DFT results

* Ba2ZnO3 (C2/c), (001) surface, 6.2 Å film: GGA-PBEsol E_surf 0.8 J m⁻²
* chalcopyrite MgSnAs2(110) surface, 6.5 Å thick film: PET-OMat-S+D3(BJ) (machine-learned potential) E_surf 0.8 J m⁻²
* CaTa2O6(100) surface (P4_2/mnm), 7.4 Å thick film: PET-OMAD-S+D3(BJ) (machine-learned potential) E_surf 1.3 J m⁻²
* LiMg2Sn(010) surface (Cm), 5.0 Å thick film: MACE-MPA-0 (machine-learned potential) E_surf 0.6 J m⁻²
* TiVO4 (Cmmm), (010) surface, 13.1 Å film: GGA-PBE E_surf 0.2 J m⁻²
* tetragonal SiS2 (I-42d), (110) surface, 8.0 Å film: PET-OMAD-S (machine-learned potential) E_surf 0.7 J m⁻²
* rh-In2O3(0001) surface, 7.3 Å thick film: GGA-PBEsol E_surf 1.1 J m⁻²
* CdZnS2 (R3m), (11-20) surface, 4.0 Å film: PET-OMat-S (machine-learned potential) E_surf 0.3 J m⁻²